{"compound": "Ba4YCo3O12", "space_group": "Cm", "method": "r2SCAN+U", "number of electrons in occupied 2p states per O atom": 5.0, "VBM-referenced center of mass of the occupied O 2p partial DOS [eV]": -2.30}
{"compound": "Hf3Fe2Ir", "space_group": "P4/mmm", "method": "r²SCAN", "number of electrons in occupied 5d states per Hf atom": 3.1, "E_F-referenced center of mass of the occupied Hf 5d partial DOS [eV]": -2.67, "number of electrons in occupied 3d states per Fe atom": 6.9, "E_F-referenced center of mass of the occupied Fe 3d partial DOS [eV]": -1.63, "number of electrons in occupied 5d states per Ir atom": 8.0, "E_F-referenced center of mass of the occupied Ir 5d partial DOS [eV]": -3.66}
{"compound": "Fe4Rh3Pt2", "space_group": "C2/m", "method": "r²SCAN", "number of electrons in occupied 3d states per Fe atom": 6.4, "E_F-referenced center of mass of the occupied Fe 3d partial DOS [eV]": -3.59, "number of electrons in occupied 4d states per Rh atom": 8.4, "E_F-referenced center of mass of the occupied Rh 4d partial DOS [eV]": -2.68, "number of electrons in occupied 5d states per Pt atom": 9.0, "E_F-referenced center of mass of the occupied Pt 5d partial DOS [eV]": -3.80}
{"compound": "Fe3InGe2", "space_group": "P6/mmm", "method": "r²SCAN", "number of electrons in occupied 3d states per Fe atom": 6.8, "E_F-referenced center of mass of the occupied Fe 3d partial DOS [eV]": -2.69, "number of electrons in occupied 5s states per In atom": 1.4, "E_F-referenced center of mass of the occupied In 5s partial DOS [eV]": -5.98, "number of electrons in occupied 5p states per In atom": 2.1, "E_F-referenced center of mass of the occupied In 5p partial DOS [eV]": -3.31}
{"compound": "CaZnAl", "space_group": "Imm2", "method": "r²SCAN", "number of electrons in occupied 3d states per Zn atom": 10, "E_F-referenced center of mass of the occupied Zn 3d partial DOS [eV]": -7.39, "number of electrons in occupied 3p states per Al atom": 3.3, "E_F-referenced center of mass of the occupied Al 3p partial DOS [eV]": -2.11}
{"compound": "C7H5NO3S", "space_group": "P21/c", "method": "r2SCAN+rVV10", "number of electrons in occupied 2p states per N atom": 4.1, "VBM-referenced center of mass of the occupied N 2p partial DOS [eV]": -5.13, "number of electrons in occupied 3p states per S atom": 1.7, "VBM-referenced center of mass of the occupied S 3p partial DOS [eV]": -7.06}
{"compound": "YbPdF6", "space_group": "R-3", "method": "r²SCAN", "number of electrons in occupied 5d states per Yb atom": 0.9, "VBM-referenced center of mass of the occupied Yb 5d partial DOS [eV]": -4.45, "number of electrons in occupied 4f states per Yb atom": 13.1, "VBM-referenced center of mass of the occupied Yb 4f partial DOS [eV]": -1.59, "number of electrons in occupied 4d states per Pd atom": 7.9, "VBM-referenced center of mass of the occupied Pd 4d partial DOS [eV]": -3.33}
{"compound": "CuInPoSe", "space_group": "I212121", "method": "r2SCAN+rVV10", "number of electrons in occupied 3d states per Cu atom": 9.8, "E_F-referenced center of mass of the occupied Cu 3d partial DOS [eV]": -2.19, "number of electrons in occupied 5s states per In atom": 1.2, "E_F-referenced center of mass of the occupied In 5s partial DOS [eV]": -6.15, "number of electrons in occupied 5p states per In atom": 1.6, "number of electrons in occupied 6p states per Po atom": 4.4}